Computed values

- RaLaFe2O5 (Pmma): r²SCAN largest atomic moment 3.58 μB, magnetisation 0.00 T, lead of parallel spins over the best other order -159.4 meV per magnetic atom